{"formula": "gaseous V(NtBu)F3⁻", "case": "doublet, anion of: (tert-butylimido)trifluorovanadium", "xc": "ωB97X-D3(BJ)", "V–N separation [Å]": 1.657, "shortest central atom–ligand distance d(V–F) [Å]": 1.820, "maximum V–F distance (central atom to ligand) [Å]": 1.845, "smallest F–V–F bond angle [°]": 97, "largest ∠F–V–F [°]": 111, "F-V-N bond angle (min.) [°]": 109}